Within r2SCAN, Cu on N's site in MoN in Pnma (remark: not checked against measurements; the perfect host can distort, which makes this less sure) is found to have a solution energy (against bulk Cu and N2) of 5.06 eV.